## orthorhombic ScBiO3 (No. 54)
r²SCAN results
CBM effective mass: 0.46 m_0

## trigonal Sr3TeSe2 (No. 164)
r2SCAN+rVV10 results
CBM effective mass: 0.38 m_0

## monoclinic BaAs2F8 (No. 12)
r2SCAN+rVV10 results
CBM effective mass: 1.80 m_0

## monoclinic C6H4KNO3 (No. 14)
r2SCAN+rVV10 results
CBM effective mass: 13.00 m_0

## rhombohedral PmSI (No. 166)
r2SCAN+rVV10 results
CBM effective mass: 1.40 m_0

## tetragonal AlFeCoO4 (No. 76)
r2SCAN+U results
CBM effective mass: 17.00 m_0

## monoclinic C4H8GeO8 (No. 14)
r2SCAN+rVV10 results
CBM effective mass: 6.90 m_0

## Zn3Mn9O16 (P-4m2)
r2SCAN+U results
CBM effective mass: 1.40 m_0

## orthorhombic CsLi2N3H6 (No. 63)
r2SCAN+rVV10 results
CBM effective mass: 0.48 m_0

## tetragonal NiGd2O4 (No. 139)
r2SCAN+U results
CBM effective mass: 0.67 m_0

## hexagonal TaRhBa2O6 (No. 194)
r²SCAN results
CBM effective mass: 3.00 m_0

## triclinic W2SmLiO8 (No. 2)
r²SCAN results
CBM effective mass: 6.00 m_0

## rhombohedral ErNaO2 (No. 166)
r²SCAN results
CBM effective mass: 0.42 m_0

## monoclinic C10H8AgClN2 (No. 15)
r2SCAN+rVV10 results
CBM effective mass: 11.00 m_0

## monoclinic VO5As (No. 14)
r²SCAN results
CBM effective mass: 14.00 m_0

## rhombohedral BiRbS2 (No. 166)
r2SCAN+rVV10 results
CBM effective mass: 0.28 m_0

## triclinic C10H20N6NiO8S2 (No. 2)
r2SCAN+rVV10 results
CBM effective mass: 7.60 m_0

## trigonal BSe (No. 164)
r2SCAN+rVV10 results
CBM effective mass: 0.37 m_0

## RbBiClF3 (C2/m)
r²SCAN results
CBM effective mass: 1.10 m_0

## orthorhombic HfCuTlS3 (No. 63)
r²SCAN results
CBM effective mass: 0.73 m_0

## LiTlTe2 (I-42d)
r2SCAN+rVV10 results
CBM effective mass: 0.24 m_0

## hexagonal NiSe (No. 194)
r²SCAN results
CBM effective mass: 0.54 m_0

## BaTeSe3 (P21/m)
r2SCAN+rVV10 results
CBM effective mass: 0.36 m_0

## monoclinic PuAg2Br6 (No. 14)
r2SCAN+rVV10 results
CBM effective mass: 10.00 m_0